r2SCAN+D3(BJ) predicts that monoclinic NaHClBr in Cm ((100)-plane biaxial strain: +1.5%) has a total (electronic + ionic) dielectric constant of 7.9.
DFT-PBEsol predicts that MgLaLuSiO6 in R3 has a total (electronic + ionic) dielectric constant of 20.0.
DFT-PBEsol predicts that tetragonal Zn5S2Se2Te in I-4m2 (remark: doubtful) has a total (electronic + ionic) dielectric constant of 10.3.
DFT-PBEsol gives paratellurite (TeO2) a total (electronic + ionic) dielectric constant of 26.2. As measured, it has a static permittivity of 23.4 (single crystal, 298 K).
DFT-PBEsol gives Ba2H3Br in P-3m1 (+4.5% shear strain between [11-20] and [1-100]) a total (electronic + ionic) dielectric constant of 11.1.
DFT-PBEsol gives monoclinic Rb2BaCd2O4 in C2/m a total (electronic + ionic) dielectric constant of 11.6.
DFT-PBEsol gives Cd2GeSe4 in I-42m (+0.8% biaxial strain in the (001) plane) a total (electronic + ionic) dielectric constant of 10.6.
DFT (r2SCAN) gives BaSr5O6 in P-62m a total (electronic + ionic) dielectric constant of 15.0.